First-principles data

| Crystal | Symmetry | System | Method | Remark | Result |
|---|---|---|---|---|---|
| AlSiO2N | Cc | (11-1) surface | r2SCAN | - | surface energy 1.7 J m-2 |
| LiLa$_{3}$Y$_{3}$Al$_{3}$Te$_{2}$Se$_{12}$ (11$\bar{2}$1) | P3 | - | r²SCAN+rVV10 | - | surface energy 0.7 J m-2 |
| CoGe2 | Fm-3m | - | PBEsol | - | modulus of elasticity in shear 42 GPa; E-modulus 116 GPa |
| Co$_{2}$InP (001) | Pmmn | ISPIN = 1 | r2SCAN | - | work function 3.6 eV |
| LiZr$_{2}$Rh$_{2}$CuSn$_{2}$ | R3m | - | r²SCAN+rVV10 | - | atomic volume 17 Å^3/atom |
| LiBC | P63/mmc | temperature: 300 | Boltzmann equation in PET-MAD, on a structure that the potential relaxed and DFT didn't | - | off-diagonal share of the lattice thermal conductivity at 300 K in an MLIP-based BTE calculation 0.35 %; fraction of the scattering of heat-carrying phonons arising from four-phonon (4ph) processes at 300 K in a Boltzmann transport calculation with a machine learning interatomic potential (MLIP) 10.9 %; mean free path above which phonons carry half of the heat at 300 K (Boltzmann transport, machine-learned potential) 31.5 nm; MLIP lattice thermal conductivity in the a direction at 300 K from the phonon BTE 107.11 W/(m·K); lattice thermal conductivity along the b axis at 300 K from the Boltzmann transport equation with a machine-learning potential 107.11 W/(m·K); phonon thermal conductivity along the c axis at 300 K from the BTE with an ML potential 18.77 W/(m·K) |
| ordered Cd$_{0.5}$Zn$_{0.5}$S | P3m1 | temperature: 300 | Boltzmann equation in PET-MAD, on a structure that the potential relaxed and DFT didn't | - | directionally averaged lattice contribution to the thermal conductivity at 300 K (MLFF + BTE) 6.20 W/(m·K); lattice thermal conductivity along the most conductive direction at 300 K from the Boltzmann transport equation with a machine-learned potential 6.53 W/(m·K); smallest eigenvalue of κ$_{lat}$ (ML potential, phonon BTE, T = 300 K) 5.55 W/(m·K); MLIP-based Boltzmann-transport lattice thermal conductivity anisotropy (highest/lowest direction) at 300 K 1.18; direction-averaged LTC in the isotopically pure limit at 300 K (MLP-based phonon BTE) 6.42 W/(m·K); MLIP-BTE average phonon linewidth normalized by frequency at 300 K 1.95 % |
| ScTi4N4 | I4/m | - | PBEsol | - | modulus of elasticity in shear 155 GPa; E-modulus 379 GPa |
| HfGeTe | P4/nmm | - | r²SCAN+D4 | - | modulus of elasticity in shear 38 GPa; E-modulus 89 GPa |
| Ti5Ge3O16 | P-4m2 | - | r²SCAN+U | - | incompressibility 199 GPa |
| MgSc$_{7}$N$_{8}$ | Fm$\bar{3}$m | - | r2SCAN | - | atomic volume 11 Å^3/atom |
| ZnGaAsS | R3m | - | HSE06 | - | calculated bandgap energy 1.9 eV |
| ZnB2O4 | I-4, no. 82 | temperature: 300, mass of: Zn, mass: 10.8 | Boltzmann equation in r²SCAN, with Zn's mass set to 10.8 | - | coherence fraction κ$_{C}$/(κ$_{P}$ + κ$_{C}$) at 300 K from r2SCAN BTE calculations with one element's mass modified 0.34 %; four-phonon contribution to the total scattering rate of heat-carrying phonons at 300 K with one element's mass modified (BTE, r2SCAN) 3.1 %; κ-weighted median phonon MFP at 300 K with mass substitution on one element (Boltzmann transport, r2SCAN meta-GGA) 109.6 nm; lattice thermal conductivity along the a axis at 300 K from the Boltzmann transport equation in r2SCAN with the atomic mass of one element changed 56.44 W/(m·K); r2SCAN lattice thermal conductivity κ$_{lat}$ in the b direction at 300 K from the Boltzmann transport equation with one element's mass altered 56.44 W/(m·K); r²SCAN Boltzmann transport lattice thermal conductivity κ$_{lat}$ along c at 300 K with an artificial mass for one element 55.86 W/(m·K) |
| HfAl$_{3}$ | I4/mmm | - | r2SCAN | - | crystal density 6.40 g cm⁻³; decomposition energy (negative if stable) 9 meV atom⁻¹; cohesive energy (E$_{coh}$) 4.71 eV atom⁻¹; N(E$_{F}$) 0.26 per eV per atom |
| ZnAlBS$_{4}$ | I$\bar{4}$ | - | r2SCAN | - | crystal density 2.93 g cm⁻³; decomposition energy (negative if stable) 28 meV atom⁻¹; cohesive energy (E$_{coh}$) 4.19 eV atom⁻¹ |
| Hf$_{2}$Fe$_{3}$Co | R$\bar{3}$m | - | r2SCAN | - | ΔH$_{f}$ -0.3 eV atom⁻¹ |
| MgRhBi | P2$_{1}$/c | - | r²SCAN+rVV10 | - | total magnetic moment per atom 0.0 μB/atom |
| ordered MgHf$_{0.5}$Zr$_{1.5}$N$_{3}$ | P3m1 | - | r²SCAN, from the optical spectrum | - | intraband plasma frequency 3.57 eV |
| Sm$_{3}$AlGeS$_{7}$ | P6$_{3}$ | - | HSE06 | 4f levels left out | calculated E$_{g}$^dir 1.95 eV |
| Ga3OCl5 | P-1 | element: O | BSE on r²SCAN | - | BSE depth of the lowest-energy O K-edge XAS peak below the CBM 1.0 eV; linear dichroism in O K-edge XAS 5.17 Mb |
| BaLa$_{3}$LuSi$_{3}$O$_{13}$ | P6$_{3}$ | temperature: 300 | r2SCAN | - | lattice thermal conductivity along the most conductive direction at 300 K (BTE, r2SCAN) 2.45 W/(m·K); lattice contribution to the thermal conductivity at 300 K (directional average, single isotope per element, r2SCAN + BTE) 2.29 W/(m·K); proportion of heat-carrying phonon scattering due to four-phonon interactions in an r2SCAN BTE calculation at 300 K 8.5 %; phonon mean free path at 50% cumulative lattice thermal conductivity at 300 K (BTE, r2SCAN) 42.5 nm; κ$_{lat}$ along the a axis at 300 K from the phonon Boltzmann equation in r2SCAN 2.19 W/(m·K); lattice thermal conductivity along the b axis at 300 K (BTE, r2SCAN) 2.19 W/(m·K) |
| LiMgAgZnAs$_{2}$ | P$\bar{4}$m2 | - | r2SCAN | - | calculated E$_{g}$^dir 0.07 eV |
| zircon-type YPO$_{4}$ (310) | - | - | r2SCAN | - | surface energy 0.9 J m-2 |
| KTlRe$_{2}$O$_{8}$ | Pmn2$_{1}$ | - | r2SCAN | without LO-TO splitting | highest optical phonon frequency at Γ 1000 cm⁻¹ |
| MgCoAlO$_{4}$ | Imma | - | r²SCAN+U | - | crystal density 4.38 g cm⁻³; decomposition energy (negative if stable) -4 meV atom⁻¹ |
| Ba$_{4}$Pd$_{2}$Ge | I$\bar{4}$2d | - | r2SCAN | - | atomic volume 35 Å^3/atom |
| Sr2Hf3O8 | C2/m | - | HSE06 | - | lattice thermal conductivity along the a axis at 300 K from the Boltzmann transport equation with HSE06 5.32 W/(m·K); bb component of the lattice thermal conductivity tensor at 300 K (BTE with HSE06 force constants) 7.27 W/(m·K); component of the lattice thermal conductivity tensor along c at 300 K (DFT-HSE06, BTE) 8.44 W/(m·K); cutoff MFP giving half of the total lattice thermal conductivity at 300 K by the BTE with the HSE06 hybrid functional 69.9 nm; directionally averaged lattice thermal conductivity κ$_{L}$ of the isotopically pure crystal at 300 K from the HSE06 phonon BTE 6.94 W/(m·K); relative weight of the four-phonon channel in the scattering of phonons that carry heat, from HSE06-based Boltzmann transport at 300 K 3.7 % |
| MgBe$_{2}$Se$_{3}$ | Cc | - | DD-RSH-CAM with spin-orbit coupling | - | calculated E$_{g}$^dir − E$_{g}$ (DD-RSH-CAM) 0.42 eV |
| CrB2 | P63/mmc | (20-21) surface, no spin | r2SCAN | - | surface energy 2.8 J m-2 |
| RbPrCdS$_{3}$ | P6$_{3}$mc | carriers: electrons | a thermal average over PBEsol's bands (fitted to HSE06's) | - | HSE06 conductivity effective mass of electrons 0.298 m₀ |
| CuZnSe2 | P3m1 | - | r²SCAN, for the best-conducting or the mean polarisation | - | lowest plasmon energy (best-conducting or mean polarization) 1.93 eV |
| NbNiTe$_{5}$ | Cmcm | - | r²SCAN+rVV10 | - | incompressibility 38 GPa |